Calculated properties

We ran r2SCAN molecular dynamics on the recoil ejection of Hf from the surface of HfO2(-111) (monoclinic, clean surface) (kick along the outward normal to the Hf atom, which has 6 Hf-O bonds to the surface and lies 0.91 Å below the highest atom, 1.31 nm² cell at 0 K, one trajectory after a recoil of 17.38 eV, the departing fragment being the kicked atoms with any ligands that hung on them, less any that have broken away) and found that its force pulling the departing fragment back (at 143.48 fs) is 3.39 eV/Å, its force pulling the departing fragment back (at 187.42 fs) is 0.95 eV/Å and its force pulling the departing fragment back (at 246.3 fs) is 0.55 eV/Å.
When the recoil ejection of AlF from the surface of HF-modified (3.6 nm⁻²) reconstructed a-Al2O3 surface with OH (Al at z_top − 3.63 Å (z_top = highest atom), AlF kicked as one unit along the outward normal with its shared ligands, bonded to the surface via 5 Al-O and 1 F-Al, A = 1.11 nm², T = 0 K, 24.94 eV recoil, single trajectory, fragment = kicked atoms + ligands that went with them − any that came off) is calculated with r2SCAN molecular dynamics (remark: a learned potential made the glass), the force pulling the departing fragment back (at 5.34 fs) is 7.83 eV/Å, the force pulling the departing fragment back (at 11.06 fs) is 7.81 eV/Å, the force pulling the departing fragment back (at 17.29 fs) is 6.11 eV/Å, the force pulling the departing fragment back (at 24.1 fs) is 5.88 eV/Å, the force pulling the departing fragment back (at 31.44 fs) is 6.17 eV/Å and the force pulling the departing fragment back (at 40.92 fs) is 6.33 eV/Å.